{"compound": "gaseous CF2ClCF2Cl⁻", "system": "doublet, much stretched, anion of: 1,2-dichlorotetrafluoroethane", "method": "ωB97X-D3(BJ)", "lowest Hirshfeld partial charge on any Cl atom [e]": -0.61, "maximum Hirshfeld partial charge among the Cl atoms [e]": -0.15, "lowest Hirshfeld partial charge on any C atom [e]": 0.01, "maximum Hirshfeld partial charge among the C atoms [e]": 0.10, "lowest Hirshfeld partial charge on any F atom [e]": -0.10, "maximum Hirshfeld partial charge among the F atoms [e]": -0.08}
{"compound": "gaseous Si3Cl8⁺", "system": "doublet, cation of: octachlorotrisilane", "method": "ωB97X-D3(BJ)", "lowest Hirshfeld partial charge on any Cl atom [e]": 0.01, "maximum Hirshfeld partial charge among the Cl atoms [e]": 0.02, "lowest Hirshfeld partial charge on any Si atom [e]": 0.23, "maximum Hirshfeld partial charge among the Si atoms [e]": 0.32, "lowest Hirshfeld spin population on a single Cl atom": 0.03, "highest Cl Hirshfeld spin population": 0.08}
{"compound": "gaseous C2HCl3⁻", "system": "doublet, anion of: trichloroethylene", "method": "ωB97X-D3(BJ)", "lowest Hirshfeld partial charge on any Cl atom [e]": -0.56, "maximum Hirshfeld partial charge among the Cl atoms [e]": -0.08, "Hirshfeld fragment charge q(CH) [e]": -0.09, "Hirshfeld partial atomic charge on the carbon without a bonded hydrogen neighbour [e]": -0.14, "lowest Hirshfeld spin population on a single Cl atom": 0.04, "highest Cl Hirshfeld spin population": 0.35}